First-principles data

According to LDA on r²SCAN+rVV10 geometries, (001)-oriented polar orthorhombic Hf₀.₅Zr₀.₅O₂ (space group Pca2_1) between short-circuited nitrogen-terminated TiN(111) electrodes (8 cation planes thick, ordered alloy, rock-salt TiN strained to fit the film, abrupt single-domain model, polarization counted from cubic fluorite, with 1 O added for each outermost cation at its top interface, polarized toward the top interface) (remark: not checked against measurements; an electrode reconstructed) has an E⊥ in the film (normal to the film plane, negative if opposing P) of 0.9 MV/cm.
At the r²SCAN+rVV10 level, a shorted metal-ferroelectric-metal structure of Pca2_1 Hf₀.₅Zr₀.₅O₂(001) with Mo(110) as top and bottom electrodes (8 cation planes thick, ordered alloy, bcc Mo strained to fit the film, abrupt single-domain model, polarization counted from cubic fluorite, with 1/2 O removed and 1/2 N added for each outermost cation at its top interface, polarized away from the top interface) (remark: not checked against measurements) shows an E⊥ in the film (normal to the film plane, negative if opposing P) of 0.5 MV/cm.